First-principles data

With PW6B95-D3(BJ)//ωB97X-D3(BJ), we obtain for the gas-phase protolysis Pt(acac)2 + (CH3)3CNH2 → Pt((CH3)3CNH)(acac) + Hacac (Hacac: acetylacetone (enol), acac: acetylacetonate) (remark: the same calculation in ωB97M-V missed its lab check on transition metals' reaction enthalpies) a reaction enthalpy at 298 K of 141.2 kJ/mol.
Calculations on the gas-phase abstraction channel Ru(cymene)(tmm) + CH3 → Ru(cyclo[C(CH(CH2)(CH3))CHCHC(CH3)CHCH])(tmm) + CH4 (cymene: p-cymene, tmm: trimethylenemethane) with PBE0-D3(BJ)//ωB97X-D3(BJ) (remark: the same calculation in ωB97M-V missed its lab check on transition metals' reaction enthalpies) yield a reaction enthalpy at 298 K of -17.9 kJ/mol.
Calculations on the gas-phase ligand exchange MoF5 + SiH3N(CH3)2 → Mo(N(CH3)2)F4 + SiH3F with PW6B95-D3(BJ)//ωB97X-D3(BJ) (remark: not checked against measurements) yield a reaction enthalpy at 298 K of -135.5 kJ/mol.
Calculations on the gas-phase protolysis Pt(CH3)3Cp + HBr → Pt(CH3)3Br + CpH with PBE0-D3(BJ)//ωB97X-D3(BJ) (remark: the same calculation in ωB97M-V missed its lab check on transition metals' reaction enthalpies) yield a reaction enthalpy at 298 K of 18.9 kJ/mol.
With PW6B95-D3(BJ)//ωB97X-D3(BJ), we obtain for the gas-phase protolysis Sc(MeCp)3 + N2H4 → Sc(NH2NH)(MeCp)2 + MeCpH (MeCpH: 1-methylcyclopentadiene) (remark: the same calculation in ωB97M-V missed its lab check on transition metals' reaction enthalpies) a reaction enthalpy at 298 K of -8.1 kJ/mol.
Calculations on the gas-phase protolysis Ta(NH2)3Cl2 + NH3 → Ta(NH2)4Cl + HCl with ωB97M-V//ωB97X-D3(BJ) (remark: this method missed its lab check on transition metals' reaction enthalpies) yield a reaction enthalpy at 298 K of 68.1 kJ/mol, a Gibbs energy of reaction at 100 °C and 1 bar of 68.0 kJ/mol, a Gibbs energy of reaction at 200 °C and 1 bar of 67.8 kJ/mol, a Gibbs energy of reaction at 300 °C and 1 bar of 67.5 kJ/mol and a Gibbs energy of reaction at 400 °C and 1 bar of 67.1 kJ/mol.
With r2SCAN-D4//ωB97X-D3(BJ), we obtain for the oxidative addition reaction [Rh(acac)] + SiHCl3 → [RhH(SiCl3)(acac)] in the gas phase (acac: acetylacetonate) (remark: the same calculation in ωB97M-V missed its lab check on transition metals' reaction enthalpies; a ground state's spin is unsure; the bond is only partly broken in the product) a reaction enthalpy at 298 K of -253.2 kJ/mol.
With r2SCAN-D4//ωB97X-D3(BJ), we obtain for the homogeneous gas reaction in which Ni(CO)3 oxidatively adds HBr to afford NiHBr(CO)3 (remark: the same calculation in ωB97M-V missed its lab check on transition metals' reaction enthalpies) a reaction enthalpy at 298 K of -5.0 kJ/mol.
Calculations on the protolytic elimination of HCl from IrCl(CO)3 + HI to form IrI(CO)3 in the gas phase with PW6B95-D3(BJ)//ωB97X-D3(BJ) (remark: the same calculation in ωB97M-V missed its lab check on transition metals' reaction enthalpies) yield a reaction enthalpy at 298 K of -36.5 kJ/mol.
With PW6B95-D3(BJ)//ωB97X-D3(BJ), we obtain for the gas-phase protolysis Mo(N(CH3)2)4 + HI → Mo(N(CH3)2)3I + HN(CH3)2 (remark: the same calculation in ωB97M-V missed its lab check on transition metals' reaction enthalpies) a reaction enthalpy at 298 K of -78.1 kJ/mol.
With PBE0-D3(BJ)//ωB97X-D3(BJ), we obtain for the gas-phase ligand exchange WCl5 + GeH4 → WHCl4 + GeH3Cl (remark: not checked against measurements; strong spin-orbit coupling is left out) a reaction enthalpy at 298 K of 19.2 kJ/mol.
With ωB97M-V//ωB97X-D3(BJ), we obtain for the homogeneous gas reaction in which RuCl2(CO)2 oxidatively adds CH3CH2I to afford Ru(C2H5)Cl2I(CO)2 (remark: this method missed its lab check on transition metals' reaction enthalpies; a species has a lower, rearranged form) a reaction enthalpy at 298 K of -11.1 kJ/mol, a Gibbs energy of reaction at 100 °C and 1 bar of 60.2 kJ/mol, a Gibbs energy of reaction at 200 °C and 1 bar of 79.1 kJ/mol, a Gibbs energy of reaction at 300 °C and 1 bar of 97.6 kJ/mol and a Gibbs energy of reaction at 400 °C and 1 bar of 115.9 kJ/mol.